Simulation summary

r²SCAN+U predicts that LaMnPoO6 in C2/c has a mean Bader basin volume V_Bader of La of 19.5 Å3, a mean Bader basin volume V_Bader of Mn of 7.9 Å3, a mean Bader basin volume V_Bader of Po of 11.8 Å3 and a mean Bader basin volume V_Bader of O of 15.0 Å3.
r²SCAN gives Mg2HfRh4Ga in P4/mmm a mean Bader basin volume V_Bader of Mg of 5.0 Å3, a mean Bader basin volume V_Bader of Hf of 12.6 Å3, a mean Bader basin volume V_Bader of Rh of 20.9 Å3 and a mean Bader basin volume V_Bader of Ga of 12.8 Å3.
r²SCAN gives As₂C₃Zr₅ in R-3m, rhombohedral a mean Bader basin volume V_Bader of Zr of 12.7 Å3, a mean Bader basin volume V_Bader of C of 15.6 Å3 and a mean Bader basin volume V_Bader of As of 23.8 Å3.
r²SCAN+U predicts that AgFeMo₂O₈ (silver iron molybdenum oxide) in C2/c, monoclinic has a mean Bader basin volume V_Bader of Ag of 19.4 Å3, a mean Bader basin volume V_Bader of Fe of 7.4 Å3, a mean Bader basin volume V_Bader of Mo of 10.8 Å3 and a mean Bader basin volume V_Bader of O of 15.9 Å3.
r²SCAN gives iridium ditelluride in C2/m, monoclinic a mean Bader basin volume V_Bader of Ir of 20.7 Å3 and a mean Bader basin volume V_Bader of Te of 26.1 Å3.
r²SCAN predicts that intermetallic V₅Ru₆Zn in Cmmm, orthorhombic has a mean Bader basin volume V_Bader of V of 9.2 Å3, a mean Bader basin volume V_Bader of Ru of 17.2 Å3 and a mean Bader basin volume V_Bader of Zn of 10.6 Å3.
r²SCAN+rVV10 gives SbSc₂Se₆Tl₃ in C2/m, monoclinic a mean Bader basin volume V_Bader of Tl of 29.5 Å3, a mean Bader basin volume V_Bader of Sc of 11.1 Å3, a mean Bader basin volume V_Bader of Sb of 21.4 Å3 and a mean Bader basin volume V_Bader of Se of 31.1 Å3.
r²SCAN gives Mg8Rh2Pd in C2/m a mean Bader basin volume V_Bader of Mg of 7.0 Å3, a mean Bader basin volume V_Bader of Rh of 45.6 Å3 and a mean Bader basin volume V_Bader of Pd of 46.0 Å3.
r²SCAN gives Na₂OSb₂Ti₂ in I4/mmm, tetragonal a mean Bader basin volume V_Bader of Na of 9.8 Å3, a mean Bader basin volume V_Bader of Ti of 11.0 Å3, a mean Bader basin volume V_Bader of Sb of 44.3 Å3 and a mean Bader basin volume V_Bader of O of 13.1 Å3.
r²SCAN gives Ti4NiGe3 in I4/mcm a mean Bader basin volume V_Bader of Ti of 11.3 Å3, a mean Bader basin volume V_Bader of Ni of 13.3 Å3 and a mean Bader basin volume V_Bader of Ge of 20.6 Å3.
r²SCAN gives intermetallic TiFeNi₆ in P4/mmm, tetragonal a mean Bader basin volume V_Bader of Ti of 8.8 Å3, a mean Bader basin volume V_Bader of Fe of 10.1 Å3 and a mean Bader basin volume V_Bader of Ni of 11.7 Å3.
r²SCAN predicts that RbAmO₂ (rubidium americium oxide) in P6₃/mmc, hexagonal has a mean Bader basin volume V_Bader of Rb of 24.2 Å3, a mean Bader basin volume V_Bader of Am of 18.5 Å3 and a mean Bader basin volume V_Bader of O of 15.4 Å3.